DFT results

FrCuO(100) surface in Cmcm (slab thickness = 12.2 Å) was studied in HISS+SOC (remark: doubtful: it includes the strain energy of another functional's geometry), where its surface energy per unit area equals 0.2 J/m2.

ordered Zr₀.₅Ti₀.₅Si₀.₅Ge₀.₅(010) surface in Pm (slab thickness = 12.9 Å) was studied in DFT-PBEsol, where its surface energy per unit area equals 1.9 J/m2.